DFT results

formula; case; theory; remark; oxygen-17 quadrupolar coupling C_Q [MHz]
amorphous In-Ga-Zn oxide (In:Ga:Zn = 1:1:2); O atom (bonded to 1 Ga and 2 Zn at 1.83 to 1.94 Å), defect-free, quenched sample 4; LAK on r2SCAN geometries; "such values missed their lab check; a learned potential made the glass"; 4.60
a-InGaZnO (In:Ga:Zn = 3:1:2); "O atom (bonded to 1 In, 1 Ga and 2 Zn; 2.48 Å from the defect) at interstitial H (charge +1; as a hydroxyl; nearest metals Zn at 2.4 Å, In at 2.5 Å, Ga at 2.6 Å, Ga at 2.9 Å and In at 2.9 Å)"; LAK on r2SCAN geometries; "such values missed their lab check; a learned potential made the glass; includes a lasting rearrangement of the glass"; 1.63